With PBEsol, we obtain for TlTeS in Cmcm (at 4.5 GPa) a volume per atom of 24 A^3/atom.

Calculations on trigonal sodium scandium sulfide NaScS₂ in P3̄m1, no. 164 with OFR2 yield a volume per atom of 20 A^3/atom.

Calculations on rhombohedral platinum silicide Pt₃Si₂ in R3̄m, no. 166 with r2SCAN+rVV10 yield an E_f of -0.4 eV atom⁻¹.

Experiment gives unstrained CuYO2 (phase not stated) an optical gap of 3.5 eV. Calculations on hexagonal delafossite CuYO₂ ((0001)-plane biaxial strain: +0.5%) with GW (G0W0@r2SCAN) yield a theoretical band gap Eg of 3.6 eV.

With r2SCAN, we obtain for rhombohedral GaInAsSb in R3m, no. 160 an E_f of -0.3 eV atom⁻¹.

With PBEsol+D3(BJ), we obtain for trigonal ordered ZnSe₀.₇₅Te₀.₂₅ in P3m1, no. 156 an average electron effective mass of 0.08 m_0.

With HSE06, we obtain for orthorhombic calcium mercury cadmium sulfide CaHg₂Cd₂S₅ in Imm2, no. 44 a volume per atom of 27 A^3/atom.

Calculations on trigonal lutetium zirconium palladium antimonide LuZrPd₂Sb₂ in P3̄m1, no. 164 (in the LaZrPd₂Sb₂ lattice) with PBEsol+SOC yield an average DOS within approximately ±0.2 eV of the Fermi level of 0.620 states/eV per atom.